Calculated properties

C13H11NSSe (space group P-1) was studied in r2SCAN+SOC, where its magnitude of the valence-band spin splitting equals 0.00 meV, its spin-splitting coefficient αVB equals 0.00 eV Å, its SOC-induced conduction-band spin splitting equals 0.00 meV and its k-linear conduction-band spin-splitting coefficient equals 0.00 eV Å.